Simulation summary

Sc2H2S in P63/mmc
functional: phonons alone in r2SCAN, at 300 K
electronic mean free path ℓ at room temperature calculated with r²SCAN: 10.2 nm

MgAuSb in F$\bar{4}$3m
functional: phonons alone in r2SCAN, at 300 K
electronic mean free path ℓ at room temperature calculated with r²SCAN: 22.5 nm

Mg$_2$Ti$_2$CO$_3$ in R$\bar{3}$m
functional: phonons alone in r2SCAN, at 300 K
electronic mean free path ℓ at room temperature calculated with r²SCAN: 5.0 nm

Li$_3$PdPt$_2$ in P$\bar{3}$m1
functional: phonons alone in r2SCAN, at 300 K
electronic mean free path ℓ at room temperature calculated with r²SCAN: 28.4 nm

LiPd$_2$CuH in P4/mmm
functional: phonons alone in r2SCAN, at 300 K
electronic mean free path ℓ at room temperature calculated with r²SCAN: 19.9 nm

LiMgHg$_2$ in Fm$\bar{3}$m
functional: phonons alone in r2SCAN, at 300 K
electronic mean free path ℓ at room temperature calculated with r²SCAN: 10.3 nm

Ti$_3$TcH$_4$ in P4/mmm
functional: phonons alone in r2SCAN, at 300 K
electronic mean free path ℓ at room temperature calculated with r²SCAN: 16.2 nm

rock-salt ScP
functional: phonons alone in r2SCAN, at 300 K
electronic mean free path ℓ at room temperature calculated with r²SCAN: 32.7 nm

BaCu$_6$P$_2$ in P4/mmm
functional: phonons alone in r2SCAN, at 300 K
electronic mean free path ℓ at room temperature calculated with r²SCAN: 10.1 nm

NaPd$_3$H$_2$ in P4/mmm
functional: phonons alone in r2SCAN, at 300 K
electronic mean free path ℓ at room temperature calculated with r²SCAN: 9.5 nm

NbW in Cmmm
functional: phonons alone in r2SCAN, at 300 K
electronic mean free path ℓ at room temperature calculated with r²SCAN: 8.4 nm

ZrGa$_2$ in Cmmm
functional: phonons alone in r2SCAN, at 300 K
electronic mean free path ℓ at room temperature calculated with r²SCAN: 9.6 nm

Na$_4$AgAu in P4/mcc
functional: phonons alone in r2SCAN, at 300 K
electronic mean free path ℓ at room temperature calculated with r²SCAN: 29.5 nm

ordered ZrCd$_{0.5}$Zn$_{0.5}$Al$_2$ in P4/mmm
functional: phonons alone in r2SCAN, at 300 K
electronic mean free path ℓ at room temperature calculated with r²SCAN: 23.0 nm

SrPdSb in P6$_3$/mmc
functional: phonons alone in r2SCAN, at 300 K
electronic mean free path ℓ at room temperature calculated with r²SCAN: 5.7 nm

TcSi in P213
functional: phonons alone in r2SCAN, at 300 K
electronic mean free path ℓ at room temperature calculated with r²SCAN: 2.4 nm